Simulation summary

Q: What does r2SCAN molecular dynamics give for one impact of a neutral 35 eV Ar atom on fluorinated monoclinic HfO2(-111) surface with 18.3 F atoms per nm² (along the surface normal, aimed 0.1 Å off the outermost atom (F), line of flight 0.08 Å from F located 1.8 Å above the top and 0.69 Å from Hf at the top, substrate at 0 K, depths positive below the host's highest atom, negative above) (remark: the total energy wasn't well conserved; one trajectory, not a mean)?
A: The projectile KE after 1 fs is 35.00 eV, the projectile KE after 6 fs is 34.85 eV, the projectile KE after 11 fs is 32.81 eV, the projectile KE after 16.6 fs is 19.60 eV, the projectile KE after 19.4 fs is 10.12 eV and the projectile KE after 42.1 fs is 0.22 eV.

Q: What does r2SCAN molecular dynamics give for one impact of a neutral 25 eV Ar atom on (0001) face of α-quartz SiO2 bearing 9.7 geminal Si–OH per nm², after 5.6 HF per nm² were added (θ = 0°, aim point 0.1 Å from the topmost Si atom, impact parameters 0.63 Å to O at 3.1 Å above the top and 0.63 Å to H at 2.6 Å above the top, T = 0 K, depth positive below the host's topmost atom and negative above) (remark: the total energy wasn't well conserved; one trajectory, not a mean)?
A: The projectile KE after 53.3 fs is 4.92 eV, the projectile KE after 121.3 fs is 0.81 eV, the projectile KE after 207.9 fs is 0.93 eV, the projectile KE after 294.7 fs is 0.86 eV and the projectile KE after 412 fs is 0.90 eV.

Task: estimate the r2SCAN molecular dynamics result for one impact of a neutral 25 eV Kr atom on Si(100)-(2×1), with one H on each dimer atom (incident along the normal, on a line that passes 1.92 Å from Si 1.2 Å below the top and 0.14 Å from Si 2.5 Å below the top, slab at 0 K, depths below the host's highest atom, negative above it) (remark: one trajectory, not a mean).
Answer: projectile KE after 56.2 fs 9.64 eV, projectile KE after 58.4 fs 8.23 eV, projectile KE after 137.7 fs 1.67 eV, projectile KE after 256.5 fs 1.67 eV, projectile KE after 412.7 fs 0.01 eV and projectile KE after 538.1 fs 0.28 eV

Task: estimate the r2SCAN molecular dynamics result for one impact of a neutral 5 eV Cl atom on free-standing single-layer hexagonal BN (incidence angle 0°, b = 0.71 Å from the top B and b = 0.73 Å from the top N, T_slab = 0 K, depth below the uppermost host atom, negative above) (remark: one trajectory, not a mean).
Answer: projectile KE after 1.3 fs 5.26 eV, projectile KE after 13 fs 5.37 eV, projectile KE after 24.7 fs 5.02 eV, projectile KE after 40.2 fs 0.95 eV, projectile KE after 82.1 fs 0.44 eV and projectile KE after 124 fs 0.31 eV

Task: estimate the r2SCAN molecular dynamics result for one impact of a neutral 25 eV He atom on bare W(100) (incident along the normal, on a line that passes 1.16 Å from W at the top and 1.63 Å from W at the top, slab at 0 K, depths below the host's highest atom, negative above it) (remark: one trajectory, not a mean).
Answer: projectile KE after 0.4 fs 24.93 eV, projectile KE after 2.3 fs 24.80 eV, projectile KE after 4.1 fs 24.47 eV, projectile KE after 6 fs 23.47 eV, projectile KE after 8 fs 19.08 eV and projectile KE after 10.3 fs 15.09 eV

Q: What does r2SCAN molecular dynamics give for one impact of a neutral 35 eV Ar atom on pristine (100) facet of MgO (incident along the normal, aimed at a point 0.1 Å from the middle of the widest gap between the top atoms, on a line that passes 1.40 Å from O at the top and 1.45 Å from Mg at the top, slab at 0 K, depths below the host's highest atom, negative above it) (remark: the total energy wasn't well conserved; one trajectory, not a mean)?
A: The projectile KE after 1 fs is 35.05 eV, the projectile KE after 6 fs is 35.06 eV, the projectile KE after 11 fs is 34.80 eV, the projectile KE after 16 fs is 33.04 eV, the projectile KE after 21.4 fs is 25.41 eV and the projectile KE after 25.1 fs is 16.37 eV.

Q: What does r2SCAN molecular dynamics give for one impact of a neutral 25 eV Cl atom on amorphous Si3N4 with NH2 and NH (rearranged configuration) (normally incident, aimed 1.12 Å from N at depth 4.2 Å and 0.41 Å from Si at depth 5.2 Å, substrate temperature 0 K, depths relative to the highest substrate atom, negative above it) (remark: one trajectory, not a mean; a learned potential made the glass)?
A: The projectile KE after 33 fs is 22.74 eV, the projectile KE after 39 fs is 16.65 eV, the projectile KE after 45.4 fs is 8.11 eV, the projectile KE after 83.6 fs is 0.86 eV, the projectile KE after 241.1 fs is 0.20 eV and the projectile KE after 362.5 fs is 0.07 eV.

Task: estimate the r2SCAN molecular dynamics result for one impact of a neutral 75 eV Ar atom on Ru(0001) without adsorbates (normally incident, aimed 0.77 Å from a top-layer Ru atom and 1.30 Å from one 2.0 Å deep, substrate temperature 0 K, depths relative to the highest substrate atom, negative above it) (remark: one trajectory, not a mean).
Answer: projectile KE after 19.6 fs 26.92 eV, projectile KE after 25 fs 26.92 eV, projectile KE after 42.8 fs 12.13 eV, projectile KE after 59.3 fs 14.35 eV, projectile KE after 74.7 fs 15.08 eV and projectile KE after 89.9 fs 15.06 eV

Task: estimate the r2SCAN molecular dynamics result for one impact of a neutral 5 eV H atom on rearranged form of amorphous Al2O3 with F (incident along the normal, aimed at a point 0.1 Å from the highest Al atom, on a line that passes 0.84 Å from F 1.3 Å above the top and 0.10 Å from Al at the top, slab at 0 K, depths below the host's highest atom, negative above it) (remark: one trajectory, not a mean; a learned potential made the glass).
Answer: projectile KE after 12.2 fs 2.72 eV, projectile KE after 14.7 fs 3.99 eV, projectile KE after 19.2 fs 4.10 eV, projectile KE after 23.8 fs 3.67 eV, projectile KE after 26.1 fs 4.11 eV and projectile KE after 30.5 fs 4.30 eV

Q: What does r2SCAN molecular dynamics give for one impact of a neutral 25 eV Ne atom on Mo(110) without adsorbates (normally incident, aimed 0.87 Å from a top-layer Mo atom and 0.84 Å from one 2.1 Å deep, substrate temperature 0 K, depths relative to the highest substrate atom, negative above it) (remark: one trajectory, not a mean)?
A: The projectile KE after 0.8 fs is 25.03 eV, the projectile KE after 5 fs is 24.97 eV, the projectile KE after 9.3 fs is 24.61 eV, the projectile KE after 13.5 fs is 22.41 eV, the projectile KE after 19.6 fs is 7.20 eV and the projectile KE after 27 fs is 11.01 eV.

Task: estimate the r2SCAN molecular dynamics result for one impact of a neutral 50 eV Ar atom on Cu(111) without adsorbates (incident axis tilted 55° from the surface normal, two top-layer Cu atoms 1.03 and 1.82 Å off axis, slab T = 0 K, depth from the top host atom (+ below, − above)) (remark: one trajectory, not a mean).
Answer: projectile KE after 0.8 fs 50.03 eV, projectile KE after 5 fs 49.99 eV, projectile KE after 9.2 fs 49.93 eV, projectile KE after 13.4 fs 49.77 eV, projectile KE after 17.6 fs 49.41 eV and projectile KE after 21.8 fs 48.67 eV